DFT results

Q: What does GGA-PBEsol give for LuScSi2O7 in C2, #5 (-3% isotropic strain within the (001) plane)?
A: The a-axis length is 6.397 Å, the b is 8.358 Å, the unit cell dimension c is 4.834 Å, the density ρ is 5.082 g/cm3, the average nearest-neighbor distance is 1.715 Å and the minimum first-shell coordination distance d_min of Si is 1.620 Å.